According to r2SCAN+rVV10, a 4-atom Cu cluster on Si(110), with one H on each top Si atom (lowest form found, unreacted with the surface) (remark: this method missed its lab check; rests on an intact structure that is metastable against reacting with the surface) has a per-atom dissociation energy of the supported cluster into isolated adatoms of 0.68 eV, a reaction energy for cluster(N) → cluster(N−1) + isolated adatom, all adsorbed of 1.57 eV, a formation energy per atom relative to the bulk metal of 1.66 eV, an average binding energy per atom of the supported cluster, free-atom reference (positive = bound) of 2.47 eV and a splitting energy into 2-atom + 2-atom adsorbed clusters of 1.70 eV.
At the DFT (PBEsol) level, Sn_4/(2×2)-O/Ru(0001) (θ_O = 0.25 ML, O at hcp sites) (lowest form found, unreacted with the surface) (remark: the same calculation in r2SCAN+rVV10 missed its lab check) shows a per-atom dissociation energy of the supported cluster into isolated adatoms of 0.01 eV, a reaction energy for cluster(N) → cluster(N−1) + isolated adatom, all adsorbed of -0.32 eV and a splitting energy into 2-atom + 2-atom adsorbed clusters of 0.11 eV.
At the rev-vdW-DF2 level, Ta6 cluster adsorbed on clean MgO(100) (lowest form found, unreacted with the surface) (remark: the same calculation in r2SCAN+rVV10 missed its lab check) shows a per-atom dissociation energy of the supported cluster into isolated adatoms of 3.70 eV, a formation energy per atom relative to the bulk metal of 2.65 eV, an average binding energy per atom of the supported cluster, free-atom reference (positive = bound) of 5.61 eV, a splitting energy into 4-atom + 2-atom adsorbed clusters of 5.17 eV and a splitting energy into 3-atom + 3-atom adsorbed clusters of 6.92 eV.
At the RPBE level, Rh2 cluster adsorbed on clean TaC(100) (lowest form found, unreacted with the surface) (remark: the same calculation in r2SCAN+rVV10 missed its lab check) shows a per-atom dissociation energy of the supported cluster into isolated adatoms of 0.23 eV, a reaction energy for cluster(N) → cluster(N−1) + isolated adatom, all adsorbed of 0.45 eV, a formation energy per atom relative to the bulk metal of 0.53 eV and an average binding energy per atom of the supported cluster, free-atom reference (positive = bound) of 4.46 eV.
According to r2SCAN+rVV10, Co(0001)-supported Ni2 cluster (lowest form found, unreacted with the surface) (remark: this method missed its lab check) has a per-atom dissociation energy of the supported cluster into isolated adatoms of 0.19 eV, a reaction energy for cluster(N) → cluster(N−1) + isolated adatom, all adsorbed of 0.37 eV, a formation energy per atom relative to the bulk metal of 0.88 eV and an average binding energy per atom of the supported cluster, free-atom reference (positive = bound) of 3.97 eV.
At the r2SCAN+rVV10 level, Cu_2 adsorbed on pristine β-Mo₂N(001) (lowest form found, unreacted with the surface) (remark: this method missed its lab check; the slab's magnetism may be an artefact) shows a per-atom dissociation energy of the supported cluster into isolated adatoms of -0.19 eV, a reaction energy for cluster(N) → cluster(N−1) + isolated adatom, all adsorbed of -0.39 eV, a formation energy per atom relative to the bulk metal of 0.79 eV and an average binding energy per atom of the supported cluster, free-atom reference (positive = bound) of 3.34 eV.
At the DFT (PBEsol) level, Cu(100)-supported Ru6 cluster (lowest form found, unreacted with the surface) (remark: the same calculation in r2SCAN+rVV10 missed its lab check) shows a per-atom dissociation energy of the supported cluster into isolated adatoms of 1.64 eV, a formation energy per atom relative to the bulk metal of 1.61 eV, an average binding energy per atom of the supported cluster, free-atom reference (positive = bound) of 6.16 eV, a splitting energy into 4-atom + 2-atom adsorbed clusters of 2.25 eV and a splitting energy into 3-atom + 3-atom adsorbed clusters of 3.87 eV.
At the RPBE level, Ir(111)-supported Au5 cluster (lowest form found, unreacted with the surface) (remark: the same calculation in r2SCAN+rVV10 missed its lab check) shows a per-atom dissociation energy of the supported cluster into isolated adatoms of 0.07 eV, a formation energy per atom relative to the bulk metal of -0.03 eV, an average binding energy per atom of the supported cluster, free-atom reference (positive = bound) of 2.48 eV and a splitting energy into 3-atom + 2-atom adsorbed clusters of 0.13 eV.
According to rev-vdW-DF2, a supported Fe_3 cluster on a single layer of WSe₂ (lowest form found, unreacted with the surface) (remark: the same calculation in r2SCAN+rVV10 missed its lab check; a cluster changed between flat and heaped in this method; the flat form isn't level) has a per-atom dissociation energy of the supported cluster into isolated adatoms of 0.87 eV, a formation energy per atom relative to the bulk metal of 2.62 eV and an average binding energy per atom of the supported cluster, free-atom reference (positive = bound) of 2.41 eV.
At the r2SCAN+rVV10 level, Ni_6 on clean Ti-terminated TiN(111) (lowest form found, unreacted with the surface) (remark: this method missed its lab check; the program warned about an electronic state; the slab's magnetism may be an artefact) shows a per-atom dissociation energy of the supported cluster into isolated adatoms of 0.36 eV and a reaction energy for cluster(N) → cluster(N−1) + isolated adatom, all adsorbed of 0.59 eV.
At the r2SCAN+rVV10 level, W(110)-supported Pd4 cluster (lowest form found, unreacted with the surface) (remark: this method missed its lab check) shows a per-atom dissociation energy of the supported cluster into isolated adatoms of 0.11 eV, a reaction energy for cluster(N) → cluster(N−1) + isolated adatom, all adsorbed of 0.16 eV, an average binding energy per atom of the supported cluster, free-atom reference (positive = bound) of 5.14 eV and a splitting energy into 2-atom + 2-atom adsorbed clusters of 0.24 eV.
According to DFT (PBEsol), 3 In atoms clustered on an α-cristobalite SiO₂(101) surface having 4.9 single surface hydroxyls (one OH per Si) per nm² (lowest form found, unreacted with the surface) (remark: the same calculation in r2SCAN+rVV10 missed its lab check) has a per-atom dissociation energy of the supported cluster into isolated adatoms of 0.66 eV, a reaction energy for cluster(N) → cluster(N−1) + isolated adatom, all adsorbed of 1.18 eV and an average binding energy per atom of the supported cluster, free-atom reference (positive = bound) of 1.26 eV.